Computed values

CuIrTe4 in C2/m
functional: r2SCAN+rVV10
Cu 3d projected DOS at the Fermi level (states/eV per Cu atom): 0.13
Ir 5d projected DOS at the Fermi level (states/eV per Ir atom): 0.26
Te 5s projected DOS at the Fermi level (states/eV per Te atom): 0.019
Te 5p projected DOS at the Fermi level (states/eV per Te atom): 0.42

AgAuCu4 in F-43m
functional: DFT (r2SCAN)
Cu 3d projected DOS at the Fermi level (states/eV per Cu atom): 0.11
Ag 4d projected DOS at the Fermi level (states/eV per Ag atom): 0.048
Au 5d projected DOS at the Fermi level (states/eV per Au atom): 0.085

Ca3Ni7Sn2 in R-3m
functional: DFT (r2SCAN)
Ca 3d projected DOS at the Fermi level (states/eV per Ca atom): 0.16
Ni 3d projected DOS at the Fermi level (states/eV per Ni atom): 0.57
Sn 5s projected DOS at the Fermi level (states/eV per Sn atom): 0.026
Sn 5p projected DOS at the Fermi level (states/eV per Sn atom): 0.32

La2Ni3Si6 in Cmmm
functional: DFT (r2SCAN)
La 5d projected DOS at the Fermi level (states/eV per La atom): 0.37
La 4f projected DOS at the Fermi level (states/eV per La atom): 0.061
Ni 3d projected DOS at the Fermi level (states/eV per Ni atom): 0.29
Si 3p projected DOS at the Fermi level (states/eV per Si atom): 0.15